Within PBE, Ir4Pd2ZnCuB4 (space group P1) is found to have a ρ of 12.85 g/cm^3, an average nearest-neighbor distance of 2.165 Å, a lattice constant a of 5.516 Å, a lattice constant b of 5.591 Å, a lattice constant c of 6.027 Å and a mean nearest-neighbour (NN) distance of copper for a coordination number of 3 of 2.420 Å. Within PBE, Ta<sub>3</sub>CoW<sub>2</sub>Mo<sub>3</sub> (space group R3, No. 146) is found to have a ρ of 14.35 g/cm^3, an average nearest-neighbor distance of 2.730 Å, a lattice constant a of 7.775 Å, a lattice constant c of 8.338 Å, a mean nearest-neighbour (NN) distance of tungsten for a coordination number of 8 of 2.762 Å and a mean nearest-neighbour (NN) distance of cobalt for a coordination number of 8 of 2.751 Å. Within PBE, ScTiN<sub>2</sub> (space group P4/mmm, No. 123) is found to have a ρ of 4.790 g/cm^3, an average nearest-neighbor distance of 2.184 Å, a mean nearest-neighbour (NN) distance of scandium for a coordination number of 6 of 2.188 Å and a mean nearest-neighbour (NN) distance of titanium for a coordination number of 6 of 2.188 Å. Within PBEsol, Zr<sub>3</sub>TaC<sub>4</sub> (space group Pm-3m, No. 221) is found to have a ρ of 8.541 g/cm^3, an average nearest-neighbor distance of 2.303 Å, a lattice constant a of 4.606 Å, a mean nearest-neighbour (NN) distance of tantalum for a coordination number of 6 of 2.303 Å and a mean nearest-neighbour (NN) distance of zirconium for a coordination number of 6 of 2.303 Å. Hf<sub>3</sub>P<sub>2</sub>S<sub>3</sub> (space group P-62m, No. 189) was studied in PBEsol, where its ρ equals 7.681 g/cm^3, its average nearest-neighbor distance equals 2.540 Å, its lattice constant a equals 7.032 Å, its lattice constant c equals 3.502 Å and its mean nearest-neighbour (NN) distance of phosphorus for a coordination number of 6 equals 2.770 Å. Si<sub>2</sub>GeP<sub>4</sub> (space group P2<sub>1</sub>/m, No. 11) was studied in PBE, where its ρ equals 2.644 g/cm^3, its average nearest-neighbor distance equals 2.278 Å, its lattice constant a equals 9.791 Å, its lattice constant b equals 3.743 Å, its lattice constant c equals 9.948 Å and its lattice angle β of the conventional cell equals 119.5 deg. Li4C2PN3 (space group Amm2) was studied in PBEsol, where its ρ equals 1.442 g/cm^3, its average nearest-neighbor distance equals 1.607 Å, its lattice constant a equals 5.690 Å, its lattice constant b equals 5.631 Å, its lattice constant c equals 8.967 Å and its mean N NN distance equals 1.234 Å. ordered Hf<sub>0.75</sub>Zr<sub>0.25</sub>Se<sub>0.25</sub>S<sub>0.75</sub>Te (space group Cm, No. 8) was studied in PBE+D3(BJ), where its ρ equals 7.041 g/cm^3, its average nearest-neighbor distance equals 2.658 Å, its lattice constant a equals 26.19 Å, its lattice constant b equals 3.731 Å, its lattice constant c equals 6.494 Å and its lattice angle β of the conventional cell equals 102.7 deg. Within PBEsol, CoRu<sub>2</sub>Si<sub>6</sub> (space group Immm, No. 71) is found to have a ρ of 5.753 g/cm^3, an average nearest-neighbor distance of 2.301 Å, a lattice constant a of 3.684 Å, a lattice constant b of 6.120 Å, a lattice constant c of 11.00 Å and a mean nearest-neighbour (NN) distance of ruthenium for a coordination number of 8 of 2.472 Å. SnTiO<sub>4</sub> (space group P312, No. 149) was studied in r2SCAN, where its ρ equals 2.596 g/cm^3, its average nearest-neighbor distance equals 1.835 Å, its lattice constant a equals 5.848 Å, its lattice constant c equals 9.959 Å and its mean nearest-neighbour (NN) distance of tin for a coordination number of 4 equals 1.930 Å. Within PBEsol, gamma-sodium aluminate is found to have a ρ of 2.703 g/cm^3, an average nearest-neighbor distance of 1.896 Å, a lattice constant a of 5.342 Å, a lattice constant c of 7.060 Å and a mean nearest-neighbour (NN) distance of sodium for a coordination number of 4 of 2.339 Å. As measured, NaAlO2 (β, Pna21) has a density of 2.74 g/cm³. ordered Si<sub>0.5</sub>Ge<sub>0.5</sub> (space group Cmc2<sub>1</sub>, No. 36) was studied in PBE, where its ρ equals 3.787 g/cm^3, its average nearest-neighbor distance equals 2.425 Å, its mean nearest-neighbour (NN) distance of germanium for a coordination number of 4 equals 2.430 Å and its mean nearest-neighbour (NN) distance of silicon for a coordination number of 4 equals 2.430 Å. SnPtS<sub>2</sub>TeSe (space group Pm, No. 6) was studied in PBE+D3(BJ), where its ρ equals 7.276 g/cm^3, its average nearest-neighbor distance equals 2.595 Å, its mean nearest-neighbour (NN) distance of selenium for a coordination number of 3 equals 2.601 Å and its mean nearest-neighbour (NN) distance of tellurium for a coordination number of 3 equals 2.752 Å. K<sub>2</sub>Na<sub>3</sub>Ag<sub>3</sub>Se<sub>4</sub> (space group Cm, No. 8) was studied in PBE, where its ρ equals 3.757 g/cm^3, its average nearest-neighbor distance equals 2.774 Å, its lattice constant a equals 17.63 Å, its lattice constant b equals 4.639 Å, its lattice constant c equals 9.798 Å and its lattice angle β of the conventional cell equals 119.8 deg. Within PBEsol, Al<sub>6</sub>As<sub>4</sub>BiSb (space group C222, No. 21) is found to have a ρ of 4.351 g/cm^3, an average nearest-neighbor distance of 2.513 Å, a lattice constant a of 5.863 Å, a lattice constant b of 17.59 Å, a lattice constant c of 5.864 Å and a mean nearest-neighbour (NN) distance of bismuth for a coordination number of 4 of 2.673 Å. Cs<sub>5</sub>AgSeS<sub>2</sub> (space group Cm, No. 8) was studied in PBE, where its ρ equals 3.809 g/cm^3, its average nearest-neighbor distance equals 3.086 Å, its lattice constant a equals 9.087 Å, its lattice constant b equals 16.75 Å, its lattice constant c equals 5.246 Å and its lattice angle β of the conventional cell equals 90.71 deg. Ti2CoIrSb2 (space group P-4m2) was studied in r2SCAN, where its ρ equals 9.044 g/cm^3, its average nearest-neighbor distance equals 2.572 Å, its mean nearest-neighbour (NN) distance of cobalt for a coordination number of 8 equals 2.566 Å and its mean nearest-neighbour (NN) distance of iridium for a coordination number of 8 equals 2.638 Å. Co5ZnO8 (space group F-43m) was studied in PBEsol, where its ρ equals 6.304 g/cm^3, its average nearest-neighbor distance equals 1.902 Å, its lattice constant a equals 8.012 Å and its mean nearest-neighbour (NN) distance of cobalt for a coordination number of 4 equals 1.900 Å. Mg3Cd3S3TeSe2 (space group P31m) was studied in PBE, where its ρ equals 3.985 g/cm^3, its average nearest-neighbor distance equals 2.541 Å, its lattice constant a equals 7.418 Å, its lattice constant c equals 6.924 Å, its mean nearest-neighbour (NN) distance of tellurium for a coordination number of 4 equals 2.791 Å and its mean nearest-neighbour (NN) distance of selenium for a coordination number of 4 equals 2.602 Å. Bi4SeS4Te (space group Cm) was studied in PBE+D3(BJ), where its ρ equals 7.109 g/cm^3, its average nearest-neighbor distance equals 2.813 Å, its lattice constant a equals 19.03 Å, its lattice constant b equals 4.097 Å, its lattice constant c equals 7.072 Å and its lattice angle β of the conventional cell equals 97.19 deg. Within PBEsol, ordered In<sub>0.5</sub>Ga<sub>0.5</sub>AlSe<sub>3</sub> (space group P1, No. 1) is found to have a ρ of 4.627 g/cm^3, an average nearest-neighbor distance of 2.397 Å, a lattice constant a of 6.674 Å, a lattice constant b of 6.733 Å, a lattice constant c of 6.813 Å and a mean nearest-neighbour (NN) distance of gallium for a coordination number of 4 of 2.437 Å. TiNbC<sub>2</sub> (space group P4/mmm, No. 123) was studied in PBEsol, where its ρ equals 6.515 g/cm^3, its average nearest-neighbor distance equals 2.180 Å, its mean nearest-neighbour (NN) distance of titanium for a coordination number of 6 equals 2.190 Å and its mean nearest-neighbour (NN) distance of niobium for a coordination number of 6 equals 2.190 Å. Within PBEsol, ordered LaPt<sub>2</sub>Ga<sub>1.5</sub>Al<sub>1.5</sub> (space group P6/mmm, No. 191) is found to have a ρ of 10.27 g/cm^3, an average nearest-neighbor distance of 2.694 Å, a lattice constant a of 5.467 Å, a lattice constant c of 8.422 Å and a mean nearest-neighbour (NN) distance of platinum for a coordination number of 6 of 2.632 Å. CrFe4B2Si (space group I4/mcm) was studied in PBEsol, where its ρ equals 7.066 g/cm^3, its average nearest-neighbor distance equals 2.093 Å, its lattice constant a equals 5.516 Å, its lattice constant c equals 10.04 Å and its mean nearest-neighbour (NN) distance of chromium for a coordination number of 4 equals 2.196 Å.